Calculated properties

Ca3AlN3 in P4/mmm, +2% uniaxial strain along [001], other dimensions held by HSE -> lowest optical phonon at the zone centre (negative if imaginary) 113.8 cm⁻¹
MgCd4Hg3S8 in P3m1 by GGA-PBEsol -> bulk modulus 60 GPa
dititanium nitride in R-3m by BLYP (remark: without LO-TO splitting) -> highest zone-center phonon 571 cm⁻¹
InGaAl2N4 in R-3m, under 5 GPa by GGA-PBEsol -> volume 9 Å³ per atom
Sn3Zn3Te5Se in Cm by rVV10 -> shear modulus (Hill average) 12.37 GPa, Young's modulus (Hill average) 31.89 GPa, Poisson's ratio (Hill average) 0.289
Ca2STe in R3m by r²SCAN -> calculated band gap 1.7 eV
hafnium lead carbide MAX phase, ε_biax = -1.5% in the (0001) plane by HSE -> volume 17 Å³ per atom
Ba2CN2BrI in Cm by LAK -> calculated band gap 4.1 eV
AgCd2AlO4 in I-42m by HSE -> formation energy -1.5 eV per atom
In5GaAs6 in P31m by HSE -> calculated smallest direct gap 0.480 eV
Ca2Mg3Pd in R-3m by SevenNet-l3i5 (machine-learned potential) (remark: without LO-TO splitting) -> highest zone-center phonon 274 cm⁻¹
KSmSe2 in R-3m, under 1.5 GPa by PBEsol+U -> density of states within about 0.2 eV of the Fermi level 1.154 states/eV per atom, mean Fermi velocity 1.401 10⁵ m/s, spin polarisation near the Fermi level 69.26 %, largest spin moment on one atom 5.315 μB